We ran HSE06@PBE on a freestanding sheet of PtZrSSe3 (biaxially strained in plane by -1.5%) (remark: doubtful) and found that its E_vac − E_CBM is 4.56 eV.